First-principles data

At the r2SCAN+rVV10 level, a (100)-cut slab of alpha-PbO2-type TiO2 (Pbcn) with 8 cationic layers and vacuum on both sides (indexed on a 4.5 × 5.5 × 4.9 Å cell, bare) (remark: not checked against measurements) shows an average bond distance in metal layer 1 counting inward from the surface (mean of top and bottom) of 1.864 Å, an average bond distance in metal layer 2 counting inward from the surface (mean of top and bottom) of 1.943 Å, an average bond distance in metal layer 3 counting inward from the surface (mean of top and bottom) of 1.943 Å and an average bond distance in metal layer 4 counting inward from the surface (mean of top and bottom) of 1.942 Å.